First-principles data

According to DFT (r2SCAN), As1 Fe1 N1 Th1 in P4/nmm has a u<sub>rms</sub>,∥c(Th, 298 K) of 0.070 Å.

At the r²SCAN+rVV10 level, Ag2 Cd1 Se1 Si1 Te3 in Cm shows a √⟨u_a²⟩ of Se at 298 K of 0.119 Å, an rms vibrational amplitude of Se in the b direction at 298 K of 0.157 Å and a u<sub>rms</sub>,∥c(Se, 298 K) of 0.118 Å.

At the r²SCAN+rVV10 level, Ag2 S1 Se2 Te1 in Cc shows a √⟨u_a²⟩ of Ag at 298 K of 0.183 Å, an rms vibrational amplitude of Ag in the b direction at 298 K of 0.171 Å, a u<sub>rms</sub>,∥c(Ag, 298 K) of 0.203 Å, a √⟨u_a²⟩ of Te at 298 K of 0.128 Å, an rms vibrational amplitude of Te in the b direction at 298 K of 0.117 Å and a u<sub>rms</sub>,∥c(Te, 298 K) of 0.136 Å.

According to r²SCAN+rVV10, silver aluminum telluride in Pmn2<sub>1</sub> has a √⟨u_a²⟩ of Ag at 298 K of 0.202 Å, an rms vibrational amplitude of Ag in the b direction at 298 K of 0.193 Å, a u<sub>rms</sub>,∥c(Ag, 298 K) of 0.196 Å, a √⟨u_a²⟩ of Al at 298 K of 0.129 Å, an rms vibrational amplitude of Al in the b direction at 298 K of 0.125 Å and a u<sub>rms</sub>,∥c(Al, 298 K) of 0.128 Å.

According to r²SCAN+rVV10, TiC<sub>2</sub>N<sub>6</sub>H<sub>12</sub>F<sub>6</sub> in C2/m has a √⟨u_a²⟩ of F at 298 K of 0.153 Å, an rms vibrational amplitude of F in the b direction at 298 K of 0.174 Å and a u<sub>rms</sub>,∥c(F, 298 K) of 0.197 Å.

At the r²SCAN+rVV10 level, Rb2HgSnTe4 in I-42m shows a u<sub>rms</sub>,∥c(Rb, 298 K) of 0.141 Å, a √⟨u_⊥c²⟩ of Rb at 298 K of 0.161 Å, a u<sub>rms</sub>,∥c(Hg, 298 K) of 0.123 Å, a √⟨u_⊥c²⟩ of Hg at 298 K of 0.196 Å, a u<sub>rms</sub>,∥c(Sn, 298 K) of 0.115 Å and a √⟨u_⊥c²⟩ of Sn at 298 K of 0.132 Å.

According to DFT (r2SCAN), O-form diphosphorus pentoxide has a √⟨u_a²⟩ of P at 298 K of 0.078 Å, an rms vibrational amplitude of P in the b direction at 298 K of 0.082 Å, a u<sub>rms</sub>,∥c(P, 298 K) of 0.100 Å, a √⟨u_a²⟩ of O at 298 K of 0.110 Å and a u<sub>rms</sub>,∥c(O, 298 K) of 0.117 Å.

According to r²SCAN+rVV10, SbP5 in Cm has a √⟨u_a²⟩ of Sb at 298 K of 0.123 Å, an rms vibrational amplitude of Sb in the b direction at 298 K of 0.107 Å, a u<sub>rms</sub>,∥c(Sb, 298 K) of 0.148 Å, a √⟨u_a²⟩ of P at 298 K of 0.116 Å, an rms vibrational amplitude of P in the b direction at 298 K of 0.097 Å and a u<sub>rms</sub>,∥c(P, 298 K) of 0.145 Å.

According to r²SCAN+rVV10, Ge1 S3 Se1 Zr1 in Cmc2<sub>1</sub> has a √⟨u_a²⟩ of Zr at 298 K of 0.068 Å, an rms vibrational amplitude of Zr in the b direction at 298 K of 0.098 Å, a u<sub>rms</sub>,∥c(Zr, 298 K) of 0.086 Å, a √⟨u_a²⟩ of Ge at 298 K of 0.086 Å, an rms vibrational amplitude of Ge in the b direction at 298 K of 0.111 Å and a u<sub>rms</sub>,∥c(Ge, 298 K) of 0.089 Å.

At the r²SCAN+rVV10 level, Ba1 Ga2 Se6 Si1 in P1 shows a √⟨u_a²⟩ of Si at 298 K of 0.097 Å, an rms vibrational amplitude of Si in the b direction at 298 K of 0.099 Å, a u<sub>rms</sub>,∥c(Si, 298 K) of 0.105 Å, a √⟨u_a²⟩ of Se at 298 K of 0.114 Å, an rms vibrational amplitude of Se in the b direction at 298 K of 0.110 Å and a u<sub>rms</sub>,∥c(Se, 298 K) of 0.111 Å.

At the r²SCAN+U level, O10 P2 Sr1 V2 in Fdd2 shows a √⟨u_a²⟩ of Sr at 298 K of 0.085 Å, an rms vibrational amplitude of Sr in the b direction at 298 K of 0.092 Å, a u<sub>rms</sub>,∥c(Sr, 298 K) of 0.077 Å, a √⟨u_a²⟩ of V at 298 K of 0.065 Å, an rms vibrational amplitude of V in the b direction at 298 K of 0.064 Å and a u<sub>rms</sub>,∥c(V, 298 K) of 0.064 Å.

At the r²SCAN+U level, Mg1 O12 W4 in P1 shows a √⟨u_a²⟩ of Mg at 298 K of 0.088 Å, an rms vibrational amplitude of Mg in the b direction at 298 K of 0.083 Å, a u<sub>rms</sub>,∥c(Mg, 298 K) of 0.100 Å, a √⟨u_a²⟩ of W at 298 K of 0.058 Å, an rms vibrational amplitude of W in the b direction at 298 K of 0.057 Å and a u<sub>rms</sub>,∥c(W, 298 K) of 0.053 Å.